Calculated properties

Calculations on AuSn₂Sb₂ (space group Aea2) (+1% biaxial strain in the (001) plane) with PBE yield a calculated bandgap energy of 0.00 eV.
Calculations on Cs₂AgBiIBr₅ (space group I4mm) (at 6 GPa) with PBE yield a volume of 33.0 A^3/atom.
Calculations on K₄SnTe₄ (space group P4̄3m) with PBE yield a ν (Hill average) of 0.316, a polycrystalline P-wave velocity of 2.453 km s⁻¹, an aggregate shear-wave velocity V_S of 1.273 km s⁻¹ and an elastic-constant Debye temperature T_D of 121.2 K.
Calculations on TiSiO₄ (space group Cmmm) (-0.8% biaxial strain in the (010) plane) with PBE yield a unit-cell edge length a of 6.245 Å, a lattice parameter b of 6.370 Å, a lattice parameter c of 2.783 Å, a ρ_calc of 4.199 g/cm^3, a mean nearest-neighbour (NN) spacing of 1.828 Å and a smallest first-neighbour distance of oxygen of 1.808 Å.